[DFT (r2SCAN)] Pt3Ti4 (R-3), molybdenum atom occupying a titanium lattice site (site 2 of 3), 1 in every 16 substituted: ΔE_sub = 0.2 eV
[PET-OMAD-S (machine-learned potential)] YTaN2 (Pnma), Ti substituting for Y, 1 in 8: ΔE_sub = 1.4 eV
[hybrid DFT (HSE06)] Sc3SiC (Pm-3m), tin atom occupying a silicon lattice site, 1 in every 8 substituted: ΔE_sub = -0.6 eV
[DFT (PBEsol)] ZrSiS (P4/nmm), arsenic atom occupying a silicon lattice site, 1 in every 8 substituted: ΔE_sub = 0.3 eV
[DFT (PBEsol)] Ga2Ni3Y (P6/mmm), scandium atom occupying an yttrium lattice site (6-fold site), 1 in every 6 substituted: ΔE_sub = 0.1 eV
[r2SCAN+rVV10] Al4Ga3P4As3 (R3m), sulfur atom occupying a phosphorus lattice site (site 2 of 4), 1 in every 12 substituted (remark: doubtful: it includes the strain energy of another functional's geometry): ΔE_sub = 0.5 eV
[hybrid DFT (HSE06)] MnCO3 (P2/c), germanium atom occupying a carbon lattice site, 1 in every 6 substituted (remark: not the ground state; doubtful: the cell isn't fully relaxed): ΔE_sub = 1.2 eV
[optB88-vdW] Sn5Ge7 (P3), Al substituting for Sn (next to 1 Ge and 3 Sn), 1 in 15 (remark: doubtful: it includes the strain energy of another functional's geometry): ΔE_sub = -0.1 eV
[DFT (r2SCAN)] Al4Cu4Mo3 (Cm), gold atom occupying a copper lattice site (site 4 of 4), 1 in every 12 substituted: ΔE_sub = 0.1 eV
[MACE-MPA-0 (machine-learned potential)] Mg2SiO4 (Cmc21), Zr substituting for Mg (4-fold site), 1 in 12: ΔE_sub = 1.7 eV
[DFT (PBEsol)] Rh2RuYC (Cmmm), cobalt atom occupying a rhodium lattice site, 1 in every 12 substituted: ΔE_sub = 0.6 eV
[r2SCAN+D3(BJ)-ATM] WBa2O3F4 (Cc), phosphorus atom occupying an oxygen lattice site (site 2 of 3), 1 in every 12 substituted: ΔE_sub = 6.6 eV
[hybrid DFT (HSE06)] Sn3InAu4Sr2 (P-4m2), aluminum atom occupying an indium lattice site, 1 in every 4 substituted: ΔE_sub = -0.1 eV
[MS-B86bl] gamma-Ti3O5 (C2/c), selenium atom occupying an oxygen lattice site (site 1 of 3), 1 in every 20 substituted (remark: doubtful: it includes the strain energy of another functional's geometry): ΔE_sub = 5.3 eV
[hybrid DFT (HSE06)] AgLa4Mg3 (P4/mmm), indium atom occupying a silver lattice site, 1 in every 4 substituted: ΔE_sub = -0.6 eV
[MS1] Al2ZnAu4La (R-3m), tin atom occupying a zinc lattice site, 1 in every 4 substituted (remark: doubtful: it includes the strain energy of another functional's geometry): ΔE_sub = 1.0 eV